Zn3S2Se (P63mc), neutral Se vacancy, 48-atom cell
functional: r2SCAN
mean outward relaxation of the nearest neighbours around the defect: -0.234 Å
displacement d_max of the most displaced host atom: 0.461 Å

Y-Zn-Al compound Y4ZnAl3 (P4/mmm), (110) facet, film thickness 5.0 Å
functional: PBEsol
remark: doubtful
density of states N(E) averaged over approximately EF ± 0.2 eV: 0.764 states/eV per atom

calcium vanadium oxide (Ca3V2O8) (C2/m), K_Ca center (site 1 of 2), dopant: K, 8.33%
functional: PBEsol
remark: doubtful
total magnetization of the cell: 0.225 Bohr magnetons
highest spin magnetic moment among all atomic sites: 0.022 Bohr magnetons

chalcopyrite AgInS2 (I-42d), Rh substituting for Ag, 1 in 8
functional: r2SCAN+D3(BJ)
ΔE_sub: 1.43 eV

Ca-Ir-Zn compound CaIr2Zn4 (I4/mmm), (101) facet, film thickness 12.3 Å
functional: PET-OMAD-S (machine-learned potential)
γ_surf: 1.51 J m⁻²

Pb5SnSSe5 (P1)
functional: HSE06
calculated widest DOS gap near the Fermi level EF: 0.616 eV
calculated gap between the highest occupied and lowest unoccupied levels: 0.616 eV

Rb5RhSeO2 (P4/mmm), V_Se^{×} center, 36 atoms/cell
functional: BLYP
remark: doubtful: the moment doesn't fit the electron count, so bands are partly filled on this k-mesh
total magnetization of the cell: 7.694 Bohr magnetons
highest spin magnetic moment among all atomic sites: 1.241 Bohr magnetons

uranium copper arsenide (UCu2As2) (P-3m1), (11-20) facet, film thickness 4.0 Å
functional: PBEsol
net spin moment: 0.41 Bohr magnetons per atom

Ru2PN3 (Pm)
functional: HSE06
calculated bandgap: 0.00 eV

hafnium tantalum niobium nitride (Hf2TaNb3N6) (P3m1), Pb_Hf center (site 1 of 2), 1 of 8 replaced
functional: r2SCAN
remark: doubtful
ΔE_sub: 7.37 eV

Cd5Hg3Se6Te2 (P1)
functional: HSE06
calculated widest DOS gap near the Fermi level EF: 0.697 eV
calculated gap between the highest occupied and lowest unoccupied levels: 0.697 eV

V-W-Cr compound V2WCr3 (Cmmm), (100) facet, film thickness 4.1 Å
functional: HSE06
remark: doubtful: it includes the strain energy of another functional's geometry
γ_surf: 3.46 J m⁻²

V4FeGe3 (I4/mcm), (101) surface, 8.5 Å film
functional: PBEsol
electron work function: 4.51 eV

titanium rhodium carbide (Ti2RhC) (R-3m), V_Rh^{×} center, 28-atom cell, chemical potentials of the pure elements
functional: HSE06
remark: doubtful: it includes the strain energy of another functional's geometry
defect formation energy: 2.67 eV

hafnium zirconium niobium nitride (HfZr2NbN4) (R-3m)
functional: r2SCAN+SOC
density of states N(E) averaged over approximately EF ± 0.2 eV: 0.345 states/eV per atom

Mn-Fe-Rh-Al compound MnFeRh4Al2 (P4/mmm), Co_Mn center, 1 of 4 replaced
functional: LDA
density of states N(E) averaged over approximately EF ± 0.4 eV: 0.698 states/eV per atom
spin polarization near the Fermi level: -43.78 %
total magnetization of the cell: 33.85 Bohr magnetons
highest spin magnetic moment among all atomic sites: 3.668 Bohr magnetons